A (1 0 7)-oriented surface of Ni<sub>4</sub>Be<sub>2</sub>Zn<sub>2</sub>Si in I4mm was studied in r²SCAN, where its surface energy equals 1.75 J/m². Within r²SCAN-L, NiCu<sub>12</sub>Ga<sub>3</sub> in Im-3m is found to have an energy of formation of -0.05 eV per atom. Within r²SCAN, a (1 1 1)-oriented surface of CoNiSi<sub>2</sub> in P2<sub>1</sub>/m (no spin) is found to have a surface energy of 2.10 J/m². Within r²SCAN, Ca3Ag3Zn8 in Immm is found to have a net moment of 0.00 μB per atom. Within r²SCAN, the (01-15) surface of Hf2W3Re in R-3m is found to have a surface energy of 3.29 J/m². Within HSE06, LiBaTeF in P4/nmm is found to have a computed least direct gap of 3.39 eV and a computed band gap with spin-orbit coupling of 3.10 eV. TiAl12 in Im-3 was studied in r²SCAN, where its shear modulus equals 27 GPa and its Young's modulus equals 72 GPa. Within PBEsol, La3NdSi4O5N6 in P2_13, #198 (remark: 4f moments left out) is found to have a net moment of 0.00 μB per atom.